Computed values

1T-SnS2, two-dimensional (2D) nanosheet, 2 layers thick
functional: r2SCAN+D3(BJ)
ionisation energy: 7.05 eV
expt.: SnS2 (P-3m1): ionisation energy 6.44 eV (single crystal, 300 K, slight surface contamination, possible band bending, XPS)